Simulation summary

We ran transition-state theory on rev-vdW-DF2//r²SCAN+rVV10 on the reaction Hf(NMe2)4 → HfC8H24N4(H)* (in which the surface's O-H bond parts, with what it took from the surface in brackets; Hf(NMe2)4 = tetrakis(dimethylamido)hafnium) at a full inhibitor layer of benzenethiol (bound by PhSH + OH* → C6H5S* + H2O; 4.2 per nm²), less one molecule per cell, on a-HfO2 slab with 6.7 surface OH per nm² (1.19 nm² cell, gas at 10 Pa) (remark: not checked against measurements; an unconfirmed saddle; one patch of a glass that a learned potential made; with estimated vibrations) and found that its log10 of the rate constant of the reaction from the adsorbed state in s⁻¹ (250 °C) is 7.9.

When the reaction [C4H9N]H* + HfCp(NMe2)3 → [C4H9N]Hf(C5H5)(NMe2)2* + HNMe2 (HfCp(NMe2)3 = (cyclopentadienyl)tris(dimethylamido)hafnium) at a full inhibitor layer of butylamine (bound by BuNH2 → C4H10N* + ½ H2; 2.5 per nm²) on bare Ru(0001) surface (1.57 nm² cell, gas at 10 Pa) is calculated with transition-state theory on rev-vdW-DF2//r²SCAN+rVV10 (remark: not checked against measurements; an unconfirmed saddle; with estimated vibrations), the log10 of the rate constant of the reaction from the adsorbed state in s⁻¹ (250 °C) is -3.3.